adsorbate-free Co(0001), surface Co atom (bonded to 9 Co, and to C and W of the adsorbate; level with the adsorbate-free surface's top heavy atom) beside the adsorbed product of the step W(CO)5* → W(CO)4* + CO* (earlier: W(CO)6 dissociates at its bond to CO), surface coverage 1.19 nm⁻² / r²SCAN ΔSCF on r²SCAN+rVV10 geometries (remark: its lab check passed, but had no case like this; the product may have lower forms; about the mean of a spin-split line) / Co 2p3/2 chemical shift referenced to the substrate's own Co 2p3/2 line: 0.00 eV / initial-state contribution to the substrate-referenced cobalt 2p3/2 binding-energy shift: -0.11 eV / final-state component of the Co 2p3/2 CLS (referenced to the substrate line): 0.11 eV